DFT results

germanium vacancy (V_Ge) near the interface of SiO₂ with (001)-oriented Si₀.₇₅Ge₀.₂₅ biaxially strained to match silicon, 6.3 Å from interface 1 on the Si₀.₇₅Ge₀.₂₅ side, at a site with 1 Ge and 3 Si nearest neighbours by HSE06 hybrid DFT (remark: one site in one model; this method missed its lab check) → ET,vert(0→-1) − EV(Si₀.₇₅Ge₀.₂₅) 0.64 eV, relaxation energy after the vertical transition from charge 0 to -1 0.28 eV, ET,vert(-1→0) − EV(Si₀.₇₅Ge₀.₂₅) 0.12 eV, relaxation energy after the vertical transition from charge -1 to 0 0.25 eV, ΔQ (0/-1) 6.8 amu^½ Å